Calculated properties

| Compound | Symmetry | Case | Method | Remark | E_surf [J/m²] |
|---|---|---|---|---|---|
| Ba2BiSbO6 | C2/m | (112) surface | DFT (r2SCAN) | - | 0.70 |
| Ga18GdB5N24 | #1 | (012) facet | DFT (r2SCAN) | may be polar | 1.46 |
| Cu2C3Se2 | #164 | (0001) facet | DFT (r2SCAN) | - | 0.05 |
| AgBa6S5 | #164 | (0001) facet | r²SCAN+rVV10 | - | 0.67 |
| Mo4Mg3N8 | #194 | (10-12) facet | DFT (r2SCAN) | - | 1.98 |
| IrEr2K3S6 | #12 | (130) facet | DFT (r2SCAN) | - | 0.62 |
| NiCo3 | #221 | (221) facet | DFT (r2SCAN) | - | 2.58 |
| TiZn16Sn7Si8As32 | P-4 | (100) surface | DFT (r2SCAN) | - | 0.87 |